{"compound": "oxygen-transfer redox reaction NiCl2(g) + N2O(g) → NiOCl2(g) + N2(g)", "method": "ωB97X-D3(BJ)", "Ni-O distance (new bond in the first product) [Å]": 1.70, "Ni-O Mayer bond order (new bond in the first product)": 1.25, "Hirshfeld charge on the Ni in the first product [e]": 0.38}